Simulation summary

When the point defect Ti_Si in K2NiF4-type Ca2SiO4 (1 of 5 replaced) is calculated with HSE06, the calculated width of the largest electronic gap close to EF is 5.010 eV and the calculated HOMO-LUMO gap is 5.010 eV.